Relaxed structures from a DFT study of these cases:
- N on Si's site with added H near the interface of Si3N4 on Si(001)
- N on Si's site near the interface of Si3N4 on Si(001)

They can include metastable forms and reference structures, such as a clean host or a free molecule. Learned potentials proposed many of the starting structures, and made any amorphous part.

A periodic cell (H19N73Si162, charge -2), relaxed in HSE06:
254
Lattice="11.5491 0 0 0 11.5491 0 0.5542 0.4135 28.1478" pbc="T T T"
N 6.869 3.53 0.032
Si 6.56 8.94 0.034
N 11.413 5.007 0.096
N 6.555 10.627 0.122
H 0.111 5.973 0.265
N 4.046 3.939 0.46
N 4.159 0.218 0.575
Si 9.711 0.451 0.793
Si 9.931 4.552 0.98
Si 9.718 8.466 0.962
Si 2.492 3.464 1.14
Si 5.644 3.803 1.21
Si 2.552 11.522 1.241
Si 2.824 7.736 1.343
Si 5.647 11.411 1.411
Si 5.215 7.839 1.556
Si 9.967 2.37 2.21
Si 2.135 5.669 2.337
Si 9.778 6.393 2.363
Si 5.888 5.811 2.504
Si 9.634 10.209 2.47
Si 5.991 1.924 2.572
Si 2.175 9.65 2.588
Si 2.274 1.816 2.701
Si 5.721 9.685 2.933
Si 8.036 2.182 3.714
Si 0.194 6.07 3.686
Si 0.205 2.172 3.776
Si 7.879 6.063 3.756
Si 0.102 9.904 3.76
Si 3.971 5.787 3.883
Si 7.832 9.869 3.947
Si 4.149 1.95 4.056
Si 3.848 9.755 4.229
Si 0.185 4.134 5.102
Si 7.933 4.102 5.109
Si 0.172 7.941 5.12
Si 0.169 0.254 5.178
Si 7.895 0.299 5.211
Si 7.861 7.9 5.22
Si 4.05 3.949 5.303
Si 3.954 7.715 5.316
Si 4.009 0.147 5.496
Si 9.832 4.1 6.509
Si 9.815 7.873 6.527
Si 9.813 0.227 6.575
Si 2.062 4.062 6.56
Si 6.027 4.061 6.557
Si 2.015 7.869 6.598
Si 5.946 7.86 6.583
Si 2.01 0.236 6.679
Si 6.021 0.219 6.677
Si 9.815 2.197 7.903
Si 9.817 5.985 7.944
Si 2.059 9.794 7.949
Si 5.988 9.781 7.949
Si 9.812 9.803 7.882
Si 2.039 2.186 7.983
Si 5.982 2.18 7.977
Si 2.047 5.966 7.957
Si 5.981 5.965 7.955
Si 4.011 2.198 9.288
Si 7.919 2.199 9.309
Si 11.682 2.202 9.342
Si 4.013 6.013 9.262
Si 7.892 5.986 9.326
Si 4.023 9.803 9.256
Si 7.923 9.777 9.287
Si 11.687 9.783 9.301
Si 11.713 5.973 9.355
Si 4.019 0.198 10.543
Si 7.93 0.21 10.554
Si 11.682 0.205 10.577
Si 4.002 4.139 10.652
Si 7.876 4.099 10.737
Si 4.02 7.906 10.68
Si 7.887 7.894 10.715
Si 11.722 7.895 10.728
Si 11.725 4.096 10.766
Si 5.985 0.262 11.825
Si 2.073 0.25 11.86
Si 5.895 4.168 12.044
Si 9.801 11.71 11.966
Si 9.799 4.072 12.111
Si 2.138 4.173 12.096
Si 9.799 7.802 12.104
Si 2.114 7.94 12.096
Si 5.938 7.937 12.069
Si 2.45 2.125 13.209
Si 5.593 2.134 13.177
Si 9.805 2.066 13.325
Si 9.795 9.783 13.342
Si 2.11 9.978 13.324
Si 5.948 9.986 13.274
Si 5.844 6.056 13.502
Si 9.808 5.922 13.607
Si 2.199 6.074 13.551
N 4.028 1.961 13.741
Si 0.357 2.022 14.545
Si 7.682 2.011 14.484
Si 4.049 10.417 14.62
Si 7.851 9.769 14.659
Si 11.724 9.798 14.685
Si 7.769 5.845 14.884
Si 11.819 5.919 14.957
Si 4.045 6.217 15.052
H 3.972 3.825 15.718
Si 4.119 8.487 15.863
Si 7.818 11.731 15.932
Si 11.673 11.731 15.997
Si 7.822 3.708 16.066
Si 11.789 3.758 16.1
Si 7.757 7.868 16.106
Si 11.855 7.976 16.211
Si 4.018 0.547 16.355
Si 3.996 2.88 16.853
H 9.619 9.793 17.146
Si 9.805 3.146 17.245
Si 9.7 0.675 17.254
Si 9.74 8.295 17.266
Si 5.883 8.512 17.426
Si 2.372 8.661 17.377
Si 6.052 11.616 17.491
Si 1.963 11.71 17.469
Si 6.226 3.036 17.728
Si 1.786 3.125 17.825
N 6.126 10.045 18.247
N 2.076 10.173 18.307
N 2.766 7.396 18.527
N 6.464 1.415 18.571
N 1.467 1.501 18.567
H 6.29 6.521 18.584
N 5.633 7.293 18.654
N 9.806 3.951 18.877
H 11.589 7.134 18.87
H 6.903 9.982 18.912
N 6.671 4.246 18.969
N 1.346 4.41 18.984
N 4.03 5.045 19.444
Si 4.174 6.776 19.361
Si 9.895 11.121 19.394
Si 1.36 7.288 19.515
N 11.102 9.858 19.463
Si 9.805 8.673 19.587
Si 8.244 4.017 19.697
Si 11.326 4.177 19.772
Si 1.214 10.09 19.815
Si 0.682 1.272 20.121
N 8.713 10.018 20.091
Si 5.379 4.237 20.181
Si 6.477 1.632 20.285
Si 2.487 4.842 20.253
N 10.579 0.772 20.355
H 9.966 1.556 20.549
N 1.602 8.667 20.564
N 5.128 2.64 20.713
N 7.847 2.601 20.693
N 0.443 2.846 20.694
N 1.756 6.281 20.794
H 4 10.187 20.905
N 1.544 11.463 20.869
N 9.31 7.737 20.994
N 8.402 5.032 21.102
H 6.13 8.635 21.067
N 4.162 7.132 21.16
N 10.958 5.033 21.276
Si 2.579 7.667 21.514
N 6.019 0.527 21.57
H 6.524 5.737 21.572
Si 8.356 9.186 21.586
N 5.789 5.048 21.66
Si 9.609 6.128 21.684
N 3.096 4.332 21.814
N 6.63 9.185 21.763
N 3.997 10.373 21.907
Si 8.3 3.595 22.035
Si 11.244 3.47 22.068
Si 4.886 1.753 22.17
Si 4.294 5.664 22.184
Si 2.647 11.437 22.238
Si 5.71 10.537 22.317
N 3.171 1.537 22.376
N 9.781 2.791 22.44
H 11.604 8.668 22.411
Si 2.507 3.074 22.837
H 11.023 11.561 22.81
N 11.317 7.939 23.051
N 2.423 8.045 23.108
N 0.826 3.026 23.235
N 8.979 9.53 23.222
N 9.29 6.405 23.423
N 7.984 3.801 23.748
N 5.44 2.003 23.83
Si 9.824 8.074 23.815
N 2.102 10.814 23.822
N 10.896 11.519 23.82
N 8.226 0.931 23.882
Si 9.099 2.407 23.941
N 4.232 5.917 23.9
Si 1.114 7.403 23.929
N 6.062 10.789 24.026
N 1.373 5.764 24.098
Si 9.235 11.065 24.178
H 4.434 7.904 24.255
Si 2.668 9.222 24.307
Si 6.588 0.853 24.449
N 3.088 3.498 24.378
H 0.617 5.246 24.532
Si 8.402 5.32 24.491
Si 2.844 5.174 24.734
N 4.298 8.804 24.706
Si 0.806 11.524 24.774
Si 11.985 2.725 24.851
N 7.048 6.283 24.901
Si 5.499 5.621 25.01
N 10.279 2.498 25.105
Si 4.471 2.771 25.072
N 1.403 8.413 25.319
Si 5.557 9.746 25.304
N 1.298 1.468 25.541
N 10.1 8.389 25.545
N 5.236 4.123 25.788
N 11.954 4.069 25.909
N 8.809 10.819 25.856
N 9.133 4.891 26.025
N 11.898 10.7 26.146
N 6.577 0.986 26.193
N 3.932 1.707 26.318
Si 10.316 3.72 26.268
N 6.982 8.822 26.29
Si 11.664 9.026 26.251
Si 6.767 7.057 26.449
Si 8.822 9.209 26.351
N 2.821 5.321 26.478
N 4.756 10.552 26.543
N 5.192 6.502 26.559
Si 2.315 1.702 26.943
Si 5.043 0.611 27.006
H 4.03 10.023 27.003
Si 8.004 11.921 27.031
Si 4.444 5.047 27.062
Si 1.429 4.559 27.158
H 10.264 3.254 27.654
Si 8.591 5.083 27.688
N 7.785 6.576 27.701
Si 11.999 11.066 27.822
N 9.034 1.315 27.895
N 2.076 3.171 27.935
N 11.601 9.241 28.018
N 2.038 11.875 28.002
H 7.759 2.977 28.125
H 8.375 7.311 28.076
H 3.002 8.342 28.062
N 8.842 8.987 28.058

A periodic cell (H19N73Si162, charge -2), relaxed in HSE06:
254
Lattice="11.5491 0 0 0 11.5491 0 0.5542 0.4135 28.1478" pbc="T T T"
N 6.872 3.539 0.031
Si 6.562 8.948 0.028
N 11.416 5.015 0.096
N 6.559 10.634 0.123
H 0.106 5.985 0.255
N 4.047 3.948 0.46
N 4.161 0.229 0.574
Si 9.713 0.46 0.788
Si 9.932 4.561 0.976
Si 9.719 8.475 0.957
Si 2.493 3.473 1.137
Si 5.646 3.811 1.208
Si 2.554 11.53 1.237
Si 2.827 7.742 1.34
Si 5.649 11.419 1.408
Si 5.217 7.848 1.553
Si 9.969 2.378 2.206
Si 2.135 5.676 2.334
Si 9.78 6.402 2.359
Si 5.891 5.821 2.501
Si 9.636 10.219 2.466
Si 5.993 1.932 2.569
Si 2.176 9.658 2.582
Si 2.275 1.824 2.7
Si 5.721 9.693 2.93
Si 8.038 2.19 3.712
Si 0.193 6.08 3.682
Si 0.206 2.18 3.774
Si 7.882 6.073 3.753
Si 0.104 9.914 3.753
Si 3.972 5.797 3.879
Si 7.833 9.879 3.941
Si 4.151 1.959 4.053
Si 3.848 9.764 4.225
Si 0.185 4.143 5.097
Si 7.937 4.111 5.105
Si 0.172 7.954 5.114
Si 0.17 0.26 5.174
Si 7.897 0.305 5.208
Si 7.864 7.912 5.215
Si 4.052 3.959 5.298
Si 3.955 7.725 5.311
Si 4.01 0.155 5.493
Si 9.834 4.112 6.508
Si 9.817 7.896 6.524
Si 9.815 0.232 6.575
Si 2.062 4.072 6.554
Si 6.03 4.072 6.551
Si 2.014 7.878 6.59
Si 5.949 7.869 6.574
Si 2.011 0.241 6.675
Si 6.024 0.224 6.673
Si 9.817 2.203 7.897
Si 2.047 5.977 7.949
Si 5.985 5.977 7.947
Si 9.819 6.008 7.931
Si 2.057 9.799 7.946
Si 5.992 9.786 7.946
Si 9.813 9.817 7.899
Si 2.037 2.194 7.972
Si 5.987 2.188 7.967
Si 4.024 9.788 9.245
Si 4.012 2.205 9.27
Si 7.921 2.211 9.303
Si 11.684 2.212 9.336
Si 4.014 6.025 9.251
Si 7.899 6.014 9.314
Si 11.711 6.001 9.344
Si 7.917 9.786 9.3
Si 11.696 9.794 9.315
Si 4.021 0.193 10.508
Si 7.926 0.228 10.561
Si 11.692 0.223 10.586
Si 4.004 4.147 10.632
Si 7.899 4.124 10.709
Si 11.706 4.119 10.738
Si 4.022 7.903 10.689
Si 7.88 7.901 10.733
Si 11.733 7.903 10.746
Si 5.962 0.233 11.82
Si 2.102 0.223 11.858
Si 2.118 4.205 12.049
Si 5.919 4.204 11.997
Si 9.803 11.713 11.971
Si 9.8 4.086 12.11
Si 9.801 7.805 12.112
Si 2.13 7.934 12.123
Si 5.925 7.929 12.097
Si 2.37 2.154 13.137
Si 5.679 2.162 13.098
Si 9.806 2.075 13.319
Si 9.798 9.785 13.348
Si 5.923 9.982 13.309
Si 2.141 9.975 13.361
Si 5.835 6.037 13.53
Si 9.809 5.925 13.617
Si 2.206 6.055 13.575
N 4.032 2.196 13.716
Si 7.686 2.01 14.498
Si 0.357 2.027 14.559
H 4.036 2.752 14.593
Si 7.851 9.767 14.662
Si 11.729 9.799 14.688
Si 4.053 10.454 14.699
Si 7.769 5.832 14.895
Si 11.82 5.91 14.968
Si 4.041 6.126 15.126
Si 4.123 8.471 15.865
Si 7.812 11.724 15.94
Si 11.687 11.728 16.002
Si 7.791 3.701 16.087
Si 11.816 3.756 16.121
Si 7.757 7.864 16.108
Si 11.865 7.975 16.214
Si 4.028 0.636 16.442
Si 3.995 3.069 16.737
H 9.623 9.792 17.133
Si 9.705 0.685 17.245
Si 9.804 3.151 17.232
Si 9.744 8.294 17.261
Si 5.885 8.512 17.432
Si 2.385 8.671 17.384
Si 6.057 11.619 17.512
Si 1.971 11.726 17.483
Si 6.161 3.032 17.731
Si 1.846 3.13 17.832
N 6.135 10.04 18.255
N 2.081 10.18 18.311
N 2.77 7.405 18.534
N 6.485 1.409 18.584
N 1.452 1.504 18.568
H 6.286 6.512 18.58
N 5.638 7.291 18.656
N 9.805 3.951 18.867
H 11.592 7.142 18.872
H 6.91 9.972 18.922
N 6.666 4.246 18.965
N 1.35 4.417 18.984
Si 4.177 6.782 19.367
Si 9.894 11.128 19.389
N 4.03 5.055 19.451
Si 1.362 7.294 19.519
N 11.103 9.866 19.457
Si 9.808 8.68 19.582
Si 8.24 4.017 19.689
Si 11.329 4.178 19.762
Si 1.214 10.098 19.817
Si 0.674 1.276 20.12
N 8.713 10.023 20.084
Si 5.379 4.239 20.178
Si 6.484 1.635 20.29
Si 2.487 4.849 20.253
N 10.57 0.776 20.359
H 9.957 1.559 20.555
N 1.599 8.675 20.568
N 5.136 2.645 20.722
N 7.852 2.607 20.696
N 0.438 2.85 20.692
N 1.76 6.289 20.8
H 4.002 10.193 20.906
N 1.54 11.469 20.874
N 9.314 7.745 20.99
N 8.402 5.04 21.092
H 6.127 8.633 21.078
N 4.166 7.143 21.164
N 10.959 5.041 21.267
Si 2.582 7.676 21.516
N 6.024 0.532 21.578
H 6.523 5.746 21.566
Si 8.356 9.194 21.581
N 5.792 5.054 21.659
Si 9.609 6.133 21.675
N 3.097 4.339 21.816
N 6.631 9.192 21.763
N 3.998 10.38 21.909
Si 8.301 3.607 22.031
Si 11.245 3.481 22.064
Si 4.889 1.759 22.172
Si 4.297 5.67 22.182
Si 2.647 11.444 22.237
Si 5.711 10.544 22.318
N 3.173 1.543 22.38
N 9.782 2.805 22.442
H 11.607 8.668 22.399
Si 2.508 3.081 22.836
H 11.025 11.569 22.808
N 11.32 7.95 23.051
N 2.426 8.054 23.11
N 0.826 3.036 23.233
N 8.98 9.539 23.218
N 9.289 6.413 23.417
N 7.982 3.812 23.747
N 5.44 2.01 23.834
Si 9.825 8.082 23.809
N 2.104 10.822 23.824
N 10.897 11.529 23.818
N 8.227 0.941 23.883
Si 9.098 2.419 23.94
N 4.234 5.924 23.899
Si 1.116 7.412 23.928
N 6.063 10.795 24.029
N 1.374 5.773 24.098
Si 9.236 11.075 24.175
H 4.434 7.912 24.259
Si 2.669 9.231 24.307
Si 6.588 0.861 24.448
N 3.087 3.506 24.379
H 0.617 5.253 24.526
Si 8.403 5.331 24.486
Si 2.845 5.182 24.732
N 4.297 8.811 24.711
Si 11.984 2.734 24.848
Si 0.807 11.532 24.772
N 7.05 6.293 24.901
Si 5.5 5.628 25.009
N 10.278 2.507 25.104
Si 4.472 2.779 25.072
N 1.404 8.421 25.32
Si 5.557 9.754 25.305
N 1.297 1.477 25.541
N 10.101 8.397 25.541
N 5.238 4.131 25.789
N 11.954 4.077 25.908
N 8.811 10.827 25.855
N 9.135 4.902 26.022
N 11.898 10.708 26.145
N 6.578 0.994 26.194
Si 11.664 9.034 26.247
N 3.932 1.716 26.319
Si 10.316 3.73 26.265
N 6.983 8.831 26.291
Si 8.824 9.217 26.346
Si 6.768 7.065 26.448
N 2.822 5.329 26.478
N 4.759 10.56 26.547
N 5.193 6.51 26.559
Si 2.315 1.711 26.94
Si 5.044 0.62 27.005
H 4.026 10.034 27
Si 8.006 11.929 27.029
Si 4.444 5.056 27.061
Si 1.43 4.568 27.155
H 10.264 3.266 27.653
Si 8.592 5.092 27.684
N 7.785 6.584 27.702
Si 12 11.073 27.819
N 9.034 1.324 27.895
N 2.075 3.18 27.936
N 11.603 9.249 28.017
N 2.038 11.884 28
H 7.761 2.985 28.123
H 8.378 7.319 28.073
H 3.003 8.348 28.059
N 8.844 8.995 28.055

A periodic cell (H18N73Si162, charge +1), relaxed in r2SCAN:
253
Lattice="11.5491 0 0 0 11.5491 0 0.5542 0.4135 28.1478" pbc="T T T"
N 6.859 3.525 0.028
N 11.402 5.024 0.086
Si 6.57 8.945 0.052
N 6.557 10.634 0.121
H 0.108 5.987 0.277
N 4.04 3.935 0.46
N 4.158 0.213 0.569
Si 9.716 0.45 0.806
Si 9.927 4.545 0.981
Si 9.728 8.46 0.971
Si 2.482 3.461 1.148
Si 5.642 3.793 1.219
Si 2.549 11.515 1.241
Si 2.815 7.717 1.341
Si 5.646 11.407 1.416
Si 5.215 7.823 1.554
Si 9.967 2.355 2.23
Si 2.125 5.655 2.36
Si 9.771 6.375 2.381
Si 5.886 5.797 2.523
Si 9.634 10.189 2.494
Si 5.99 1.908 2.586
Si 2.16 9.629 2.59
Si 2.266 1.799 2.709
Si 5.721 9.667 2.941
Si 8.035 2.141 3.741
Si 0.177 6.032 3.718
Si 0.197 2.125 3.804
Si 7.878 6.029 3.787
Si 0.092 9.857 3.793
Si 3.966 5.753 3.903
Si 7.831 9.823 3.973
Si 4.142 1.911 4.066
Si 3.841 9.713 4.233
Si 0.174 4.084 5.13
Si 7.928 4.056 5.136
Si 0.156 0.201 5.218
Si 7.893 0.247 5.248
Si 0.149 7.892 5.174
Si 4.042 3.905 5.315
Si 3.943 7.677 5.34
Si 7.858 7.856 5.269
Si 3.999 0.101 5.508
Si 9.821 4.029 6.547
Si 9.802 0.153 6.639
Si 2.056 4.003 6.578
Si 6.014 4.003 6.576
Si 2.008 7.812 6.634
Si 5.931 7.804 6.619
Si 9.8 7.811 6.617
Si 2.006 0.174 6.708
Si 6.007 0.158 6.703
Si 2.031 2.127 8.005
Si 5.966 2.121 7.999
Si 9.801 2.13 7.958
Si 2.041 5.895 7.983
Si 5.962 5.895 7.984
Si 9.8 5.883 8.015
Si 2.051 9.733 7.99
Si 5.968 9.722 7.989
Si 9.796 9.738 7.999
Si 3.998 2.124 9.315
Si 3.999 5.922 9.3
Si 4.008 9.723 9.304
Si 7.888 2.124 9.353
Si 11.686 2.126 9.383
Si 7.849 5.875 9.385
Si 11.727 5.862 9.405
Si 7.862 9.705 9.382
Si 11.716 9.712 9.394
Si 7.869 0.165 10.636
Si 4.004 11.679 10.578
Si 11.712 0.159 10.659
Si 3.985 4.045 10.702
Si 4.001 7.804 10.714
Si 7.815 3.988 10.824
Si 11.749 3.987 10.845
Si 7.849 7.77 10.776
Si 11.723 7.769 10.78
Si 5.908 0.183 11.933
Si 2.118 11.717 11.967
Si 9.785 11.661 11.986
Si 9.783 4.042 12.133
Si 5.888 7.764 12.132
Si 9.783 7.756 12.129
Si 2.188 3.985 12.219
Si 5.803 3.981 12.178
Si 2.119 7.771 12.151
Si 9.791 2.038 13.299
Si 2.065 9.814 13.318
Si 5.96 9.824 13.265
Si 5.559 1.976 13.439
Si 9.785 9.742 13.356
Si 2.439 1.968 13.468
Si 5.833 5.867 13.64
Si 9.782 5.903 13.623
Si 2.148 5.887 13.674
N 4.007 1.766 14.421
Si 7.715 2.003 14.515
Si 4.033 10.066 14.541
Si 0.29 1.999 14.583
Si 7.848 9.739 14.666
Si 11.7 9.781 14.705
Si 7.787 5.854 14.951
Si 11.745 5.924 15.01
Si 4.001 5.993 15.242
Si 3.989 0.551 15.808
Si 7.86 11.722 15.913
Si 4.092 8.286 15.95
Si 11.613 11.729 16.016
Si 7.827 3.734 16.059
Si 11.72 3.778 16.078
Si 7.75 7.894 16.159
Si 11.817 7.996 16.246
H 9.594 9.815 17.134
Si 1.986 0.325 17.32
Si 5.985 0.273 17.265
Si 9.671 0.687 17.286
Si 9.78 3.144 17.271
Si 9.724 8.328 17.311
Si 3.97 4.324 17.413
Si 5.862 8.616 17.414
Si 2.342 8.739 17.357
Si 6.181 3.255 17.678
Si 1.755 3.339 17.763
N 5.896 10.252 18.069
N 2.16 10.33 18.195
N 6.274 1.587 18.431
N 1.612 1.676 18.468
N 2.761 7.459 18.499
N 5.628 7.495 18.734
N 9.799 4.012 18.858
N 1.276 4.583 18.933
H 11.565 7.224 18.881
H 6.519 10.262 18.883
N 6.687 4.377 18.955
H 6.451 6.968 19.007
N 4.01 5.086 19.231
Si 4.168 6.91 19.363
N 11.16 9.917 19.402
Si 9.942 11.174 19.396
Si 1.343 7.38 19.499
Si 9.844 8.734 19.614
Si 8.246 4.088 19.68
Si 1.278 10.204 19.736
Si 11.297 4.27 19.762
Si 0.787 1.391 20.043
N 8.783 10.096 20.134
N 10.681 0.889 20.224
Si 6.432 1.691 20.195
Si 5.406 4.3 20.164
Si 2.395 4.927 20.25
H 10.054 1.66 20.429
N 1.672 8.78 20.489
N 7.834 2.631 20.603
N 0.519 2.955 20.645
N 5.116 2.718 20.675
N 1.723 6.38 20.787
H 4.034 10.315 20.838
N 1.616 11.566 20.781
N 9.307 7.77 20.979
H 6.165 8.726 20.972
N 8.401 5.058 21.099
N 4.131 7.145 21.124
N 10.952 5.08 21.274
N 6.004 0.571 21.48
Si 2.572 7.766 21.498
N 5.76 5.149 21.599
H 6.521 5.816 21.55
Si 8.373 9.231 21.602
N 3.107 4.4 21.742
Si 9.603 6.168 21.693
N 6.64 9.234 21.716
N 4.005 10.408 21.856
Si 11.26 3.497 22.043
Si 8.32 3.587 21.994
Si 4.905 1.801 22.143
Si 4.278 5.723 22.196
Si 2.668 11.487 22.212
N 3.19 1.593 22.331
Si 5.717 10.581 22.284
N 9.801 2.771 22.37
H 11.596 8.809 22.521
Si 2.522 3.119 22.8
H 11.036 11.569 22.796
N 11.318 7.98 23.035
N 2.426 8.097 23.086
N 0.844 3.055 23.2
N 8.978 9.54 23.233
N 9.307 6.421 23.424
N 8.007 3.807 23.699
N 5.458 2.033 23.799
Si 9.833 8.087 23.837
N 2.115 10.851 23.786
N 10.907 11.522 23.807
N 8.238 0.943 23.852
Si 9.122 2.41 23.899
N 4.234 5.955 23.893
Si 1.122 7.44 23.914
N 6.068 10.825 23.99
N 1.38 5.795 24.06
H 4.454 7.927 24.22
Si 9.244 11.08 24.183
N 3.113 3.543 24.328
Si 2.687 9.26 24.303
Si 6.605 0.881 24.441
H 0.617 5.285 24.501
Si 8.404 5.325 24.482
Si 2.839 5.208 24.735
N 4.32 8.829 24.666
Si 12.006 2.752 24.828
Si 0.817 11.546 24.768
N 7.054 6.3 24.876
Si 5.506 5.645 25.011
N 10.3 2.517 25.058
Si 4.479 2.796 25.054
N 1.423 8.442 25.306
Si 5.575 9.77 25.28
N 1.315 1.494 25.519
N 10.115 8.401 25.554
N 5.245 4.142 25.775
N 11.963 4.098 25.883
N 8.822 10.836 25.856
N 9.121 4.876 26.011
N 11.912 10.717 26.141
N 6.586 1.006 26.183
Si 10.325 3.724 26.244
N 3.936 1.737 26.303
N 6.994 8.839 26.275
Si 11.683 9.039 26.258
Si 6.779 7.076 26.439
Si 8.832 9.224 26.358
N 2.824 5.334 26.471
N 4.75 10.582 26.502
N 5.199 6.52 26.556
Si 2.318 1.719 26.939
Si 5.043 0.633 26.996
H 4.054 10.032 26.99
Si 8.009 11.936 27.035
Si 4.452 5.061 27.065
Si 1.424 4.578 27.154
H 10.296 3.245 27.623
Si 8.587 5.074 27.683
N 7.798 6.577 27.683
Si 12.007 11.077 27.824
N 9.043 1.325 27.902
N 2.064 3.184 27.932
N 11.612 9.247 28.022
N 2.045 11.886 27.991
H 7.757 2.971 28.128
H 8.39 7.305 28.075
H 2.989 8.31 28.057
N 8.852 8.997 28.065
